{"compound": "K2TlGdI6", "space_group": "R3", "method": "r²SCAN+rVV10", "B0 [GPa]": 13}
{"compound": "LiTl5O8", "space_group": "F-43m", "system": "(100) surface", "method": "DFT-r2SCAN", "specific surface energy [J m⁻²]": 0.6}
{"compound": "BaLu2O4", "space_group": "Cmcm", "method": "DFT-r2SCAN", "formation energy from the elements [eV per atom]": -3.5}
{"compound": "orthorhombic BaCl2", "space_group": "Pnma", "method": "DFT-r2SCAN", "magnetic moment [μB/atom]": 0.0}
{"compound": "double perovskite Ca₂MnO₆W", "method": "an independent-particle absorption spectrum (r²SCAN+U)", "maximum theoretical power conversion efficiency (PCE) of a solar absorber layer 100 nm thick [%]": 10.1}
{"compound": "ScAlCO", "space_group": "P63mc", "method": "TASK", "calculated Eg^dir − Eg (TASK) [eV]": 1.26}
{"compound": "BaGa2I6", "space_group": "R3", "method": "r²SCAN+rVV10", "density [g/cm³]": 4.41, "energy relative to competing phases [meV atom⁻¹]": 5, "cohesive energy [eV per atom]": 2.92}
{"compound": "Pb₂Rh₃S₂", "space_group": "C2/m, monoclinic", "method": "G₀W₀@r²SCAN", "G0W0 electron lifetime at 2 eV [fs]": 6.4, "G0W0 electron inelastic scattering length at 2 eV [nm]": 3.2, "G0W0 electron inelastic scattering length at 5 eV [nm]": 0.76, "hot-hole lifetime at 2 eV (G0W0) [fs]": 3.2, "hot-hole inelastic mean free path λh at 2 eV from one-shot GW [nm]": 0.5}